amorphous InGaZnO4, Ga atom (bonded to 4 O; 3.55 Å from the defect) at an O vacancy holding one H (charge +1; as H on metal; the missing O was bonded to 2 In and 2 Zn; nearest metals In at 2.0 Å, Zn at 2.2 Å, Zn at 2.2 Å, In at 2.6 Å and Zn at 3.2 Å) / LAK on r2SCAN geometries (remark: such values missed their lab check; a learned potential made the glass) / nuclear quadrupole coupling constant C_Q of ⁷¹Ga 8.1 MHz